A (100) slab of CoAg2Ba2O2Se2 in I4/mmm, no. 139 (slab thickness = 4.0 Å) was studied in LDA, where its magnetic moment equals 0.31 μB per atom.
Within r2SCAN, CoAu2Ga2 in P3m1 is found to have a magnetic moment of 0.34 μB per atom.
Within r2SCAN, Zr2TiAl in Fm-3m is found to have a magnetic moment of 0.62 μB per atom.
PtNi4Co2Mn in Fmm2, no. 42 was studied in PBEsol, where its magnetic moment equals 1.22 μB per atom.
Cu3Ag3RuCo in P2/m, no. 10 was studied in HSE06, where its magnetic moment equals 0.43 μB per atom.
Within r2SCAN, GaFe6 in C2/m, no. 12 is found to have a magnetic moment of 2.18 μB per atom.
A (11-20) slab of Ni7Co2 in P-31m, no. 162 (slab thickness = 8.5 Å) was studied in PBEsol, where its magnetic moment equals 0.90 μB per atom.
A (100) slab of NiCo3Mn4 in I4/mmm, no. 139 (slab thickness = 10.0 Å) was studied in HSE06, where its magnetic moment equals 2.59 μB per atom.